DFT results

compound, system, functional, remark, ground-state partial charge on C from Bader analysis [e], "C Bader charge (core-hole state, incl. hole charge) [e]", "number of electrons gained by the adsorbate on core-hole formation from Bader analysis, which overestimates the charge transfer"
"SiO2 (amorphous, dried, strained and exposed Si, free OH: 1.4/nm²)", "C atom (in CH3AlCl; bonded to 3 H and Al) of reacted AlMe2Cl (split into CH3AlCl (on O) and CH3 (on Si)), adsorption density 0.69 nm⁻²", r2SCAN on r2SCAN+rVV10 geometries, "one small patch, and a learned potential made the glass; the surface is metastable, as it has a lower form; other products may be lower", -0.71, -1.40, 0.10